LAK run on La6As2SbBi2P (space group No. 12) (remark: doubtful: it includes the strain energy of another functional's geometry) finished: energy of mixing from La6As2SbBi3 and La6As2SbP3 in the C2/m structure = 14.30 meV/atom